Simulation summary

Within PET-MAD-S 1.6 (machine-learned potential), CuNiO2 (I4122, tetragonal) (ε_biax = +3% in the (100) plane, all other strains zero) is found to have an E(ε) − E(0) of 25.34 meV/atom and an average in-plane stress (tensile positive) of 12.34 GPa.
Within PET-MAD-S 1.6 (machine-learned potential), V2AlC MAX phase (P63/mmc) (-1.6% biaxial strain in the (11-20) plane) is found to have an E(ε) − E(0) of 7.365 meV/atom and an average in-plane stress (tensile positive) of -6.391 GPa.